{"formula": "K7O2BrCl2", "sg": "I4/mmm", "xc": "r2SCAN+rVV10 shifted to the HSE06 gap", "n(E ⊥ c) at 589 nm": 1.65, "n_c(589 nm)": 1.66}